tetragonal Zr3Si2 in P4/mbm; r2SCAN meta-GGA; net magnetic moment 0.00 μB per atom
rhombohedral ThZnN2 in R-3m; r2SCAN+rVV10; net magnetic moment 0.00 μB per atom
rhombohedral Ca3TeO6 in R-3; r2SCAN meta-GGA; net magnetic moment 0.00 μB per atom
tetragonal ordered PdHg0.75Cd0.25 in I4/mmm; r2SCAN meta-GGA; net magnetic moment 0.00 μB per atom
Rh7In3Sn6 in P-31m; r2SCAN meta-GGA; net magnetic moment 0.00 μB per atom
trigonal GaAg19Li4Br24 in P3m1; r2SCAN+D4; net magnetic moment 0.00 μB per atom
monoclinic GaCuLa4As2F2 in C2/m; r2SCAN meta-GGA; net magnetic moment 0.00 μB per atom
Ni6Zn2Ga3Al in P3m1; r2SCAN meta-GGA; net magnetic moment 0.00 μB per atom